DFT results

initially bare MgO(100), then modified (O replaced by 2 F: 8.5 per nm²), recoil ejection of MgF4 from the surface, kick along the outward normal to the group MgF4 as a whole with ligands that it shared with its neighbours, which has 1 Mg-O and 6 F-Mg bonds to the surface and whose Mg is outermost, 1.41 nm² cell at 0 K by r²SCAN (remark: not checked against measurements) => frozen-atom removal energy (to take neutral MgF4 far away with every atom frozen) 18.42 eV
fluorinated monoclinic HfO2(001), with 7.6 bridging F per nm², then modified (added HF: 0.9 per nm²), recoil ejection of H from the surface, kick along the outward normal to the H atom, which has 1 H-O bond to the surface and lies 0.04 Å below the highest atom, 1.06 nm² cell at 0 K by HSE06 on r2SCAN geometries (remark: not checked against measurements) => frozen-atom removal energy (to take neutral H far away with every atom frozen) 5.50 eV
surface obtained by adding 15.9 O atoms per nm² to bare Ru(0001), recoil ejection of O from the surface, kick along the outward normal to the O atom, which has 3 O-Ru bonds to the surface and is outermost, 0.76 nm² cell at 0 K by r2SCAN+rVV10 on r2SCAN geometries (remark: the same calculation in r2SCAN missed its lab check on differences between elements' cohesive energies) => frozen-atom removal energy (to take neutral O far away with every atom frozen) 4.75 eV
surface formed when 1.6 F atoms per nm² are added to clean Ge(100) with p(2×2) dimer buckling, recoil ejection of F from the surface, kick along the outward normal to the F atom, which has 1 F-Ge bond to the surface and is outermost, 1.28 nm² cell at 0 K by r2SCAN+rVV10 on r2SCAN geometries (remark: the same calculation in r2SCAN missed its lab check on differences between elements' cohesive energies) => frozen-atom removal energy (to take neutral F far away with every atom frozen) 4.83 eV
initially bare amorphous InGaZnO4, then modified (added HF: 3.4 per nm²), recoil ejection of F from the surface, kick along the outward normal to the F atom, which has 1 F-In bond to the surface and lies 0.90 Å below the highest atom, 1.16 nm² cell at 0 K by r²SCAN (remark: not checked against measurements; a learned potential made the glass) => frozen-atom removal energy (to take neutral F far away with every atom frozen) 5.29 eV
(100) face of silicon, 2×1 reconstructed and covered with one hydrogen per dimer atom, after gaining 2.5 HF units per square nanometer, recoil ejection of F from the surface, kick along the outward normal to the F atom, which has 1 F-Si bond to the surface and is outermost, 1.18 nm² cell at 0 K by PBEsol on r2SCAN geometries (remark: the same calculation in r2SCAN missed its lab check on differences between elements' cohesive energies) => frozen-atom removal energy (to take neutral F far away with every atom frozen) 6.94 eV
a-Al2O3 with OH (reconstructed), OH → F at 3.6 nm⁻², recoil ejection of AlF from the surface, kick along the outward normal to the group AlF as a whole with ligands that it shared with its neighbours, which has 4 Al-O and 1 F-Al bonds to the surface and whose Al lies 2.39 Å below the highest atom, 1.11 nm² cell at 0 K by PBEsol on r2SCAN geometries (remark: not checked against measurements; a learned potential made the glass) => frozen-atom removal energy (to take neutral AlF far away with every atom frozen) 13.04 eV
surface obtained by adding 10.9 H atoms per nm² to bare Al(111), recoil ejection of AlH from the surface, kick along the outward normal to the group AlH as a whole, which has 3 Al-Al and 3 Al-H bonds to the surface and whose Al lies 1.58 Å below the highest atom, 0.83 nm² cell at 0 K by r2SCAN+rVV10 on r2SCAN geometries (remark: the same calculation in r2SCAN missed its lab check on differences between elements' cohesive energies) => frozen-atom removal energy (to take neutral AlH far away with every atom frozen) 4.81 eV
MoS2 monolayer with 5.7 added O atoms/nm², recoil ejection of S from the surface, kick along the outward normal to the S atom, which has 2 S-Mo and 1 S-S bonds to the surface and lies 4.55 Å below the highest atom, 1.40 nm² cell at 0 K by r²SCAN (remark: not checked against measurements) => frozen-atom removal energy (to take neutral S far away with every atom frozen) 4.91 eV
bare bixbyite In2O3(111), recoil ejection of In from the surface, kick 25° from the outward normal at a random open azimuth to the In atom, which has 5 In-O bonds to the surface and lies 0.87 Å below the highest atom, 1.78 nm² cell at 0 K by r²SCAN (remark: not checked against measurements) => frozen-atom removal energy (to take neutral In far away with every atom frozen) 11.93 eV